monoclinic CH<sub>3</sub>OSCl (No. 14) / DFT-HSE06 / calculated band gap: 3.33 eV
tetragonal Ce<sub>2</sub>Ni<sub>3</sub>BeSi<sub>4</sub> (No. 115) / DFT-r2SCAN / permittivity at 633 nm (ε1): 0.05 / permittivity at 633 nm (ε2): 16
triclinic C<sub>13</sub>H<sub>10</sub>N<sub>2</sub>O<sub>3</sub> (No. 2) / r2SCAN+rVV10 / mean electron effective mass: 6.20 m_e
tetragonal Hf<sub>2</sub>TiIn (No. 123) / DFT-r2SCAN / formation energy: -0.17 eV/atom
rhombohedral BiSb (No. 166) / r2SCAN+rVV10 / calculated band gap: 0.00 eV
La2PS (R-3m) / r2SCAN+rVV10 / states at the Fermi level: 0.36 per eV per atom
orthorhombic BaMgS<sub>2</sub> (No. 63) / r2SCAN+rVV10 / hole mass (along c): 0.37 m_e / hole mass (along b): 3.2 m_e / hole mass (along a): 6.3 m_e
tetragonal Zr<sub>3</sub>Fe<sub>2</sub>Ir (No. 123) / DFT-r2SCAN / unscreened plasma energy of free electrons: 4.15 eV / least unscreened plasma energy over polarisations: 3.92 eV / lowest plasmon: 13.24 eV / sunlight absorbed by an opaque piece: 43 % / daylight through a 10 nm film: 22 % / width of hyperbolic range: 0.00 eV